Q: What does WC give for the (110) surface of W5Mo3 [P4/mmm] (6.7 Å film) (remark: doubtful: it includes the strain energy of another functional's geometry)?
A: The surface energy γ is 3.6 J m⁻².

Q: What does WC give for a monoclinic CoNi4Cu5(1 0 0) slab [C2/m, No. 12] (slab thickness = 18.6 Å) (remark: doubtful: it includes the strain energy of another functional's geometry)?
A: The surface energy γ is 2.6 J m⁻².